Au₂BrI [No. 101] | GW (G0W0 from HSE06) | calculated lowest direct band-gap energy E_dir: 2.968 eV
cinnabar-type HgO | rVV10 (remark: doubtful: two programs disagree under rVV10) | calculated lowest direct band-gap energy E_dir: 1.211 eV
Y₂C₃N₆ [No. 12], +2.4% (001) biaxial strain | LC-ωPBE | calculated lowest direct band-gap energy E_dir: 9.028 eV | total energy per atom referenced to zero strain: 7.665 meV per atom | direction-averaged in-plane stress σ_ip (positive for tension): 3.886 GPa
In₃AlNP₃ [No. 8], +2.4% shear deformation between [100] and [010] | HSE06 hybrid DFT | calculated lowest direct band-gap energy E_dir: 0.486 eV
NaIn3P2Te2 [P-4m2], on the lattice of NaIn3P2Se2 | DD-r²SCANH | calculated lowest direct band-gap energy E_dir: 2.002 eV
Cd₂SnNa₂Te₄ [No. 12] | HSE06 hybrid DFT | calculated lowest direct band-gap energy E_dir: 1.518 eV
Y₂SSe₂ [No. 12] | HSE06 hybrid DFT | calculated lowest direct band-gap energy E_dir: 2.702 eV
RbSe [No. 71], at the lattice parameters of KSe | HSE06 hybrid DFT | calculated lowest direct band-gap energy E_dir: 2.447 eV
Li₄Cs₂AsSb [No. 25] | PBEsol+D3 | calculated lowest direct band-gap energy E_dir: 0.761 eV
Li2PbS3 [Imm2], on the lattice of Li2SnS3 | RS-DDH | calculated lowest direct band-gap energy E_dir: 2.218 eV
VTlCs₂Se₄ [No. 121], at p = 1 GPa | GW (G0W0 from r²SCAN) | calculated lowest direct band-gap energy E_dir: 3.142 eV
CdZn3SeTe3 [Amm2], +0.5% biaxial strain in the (010) plane | GLLB-SC | calculated lowest direct band-gap energy E_dir: 1.490 eV
InNaSe₂ [No. 160] | HSE06 hybrid DFT | calculated lowest direct band-gap energy E_dir: 1.924 eV
Mg₄SeTe₃ [No. 160], -0.8% (0001) biaxial strain | optB88-vdW | calculated lowest direct band-gap energy E_dir: 1.938 eV
Al₂GaBN₄ [No. 121] | HSE06 hybrid DFT | calculated lowest direct band-gap energy E_dir: 4.370 eV
K2Na2OSe [P4mm], +1.6% biaxial strain in the (100) plane | r²SCAN+D4 | calculated lowest direct band-gap energy E_dir: 2.259 eV